First-principles data

thermal ALD of NiSi2 on Si-terminated NiSi2(111) using Ni(CH2CHCH2)2 and then SiH3Cl, doses: 10 Pa for 2 s then 100 Pa for 10 s, with 5 s purges by a mean-field microkinetic model on RPBE//rev-vdW-DF2 (worse than guessing on published processes) (remark: this model missed its lab check; growth from the precursor alone may be false; the model has no sink for the precursor's carbon, so any that stays limits growth; saturation is unsure, as dense layers rebuild the surface; unlimited, CVD-like growth from an endless supply of gas, off the film's composition, with solid C favoured) -> net per-cycle Ni growth at 300 °C 12 atoms/nm², net per-cycle Si growth at 300 °C 0.00 atoms/nm²
thermally activated atomic layer deposition of NiSi on (111)-oriented, Ni/Si-terminated NiSi via alternating pulses of Ni(tmeda)Cl2 (first) and SiH4 (second), doses: 10 Pa for 2 s then 100 Pa for 10 s, with 5 s purges, tmeda: tetramethylethylenediamine by a mean-field microkinetic model on RPBE//rev-vdW-DF2 (worse than guessing on published processes) (remark: this model missed its lab check; growth from the precursor alone may be false; the model has no sink for the precursor's carbon, so any that stays limits growth; some by-products' volatility is assumed; the precursor may be bound too weakly, as this method favours another spin; self-limited growth; the amount may depend on the film's assumed reach) -> net per-cycle Ni growth at 400 °C 3.6 atoms/nm², net per-cycle Si growth at 400 °C 2.6 atoms/nm²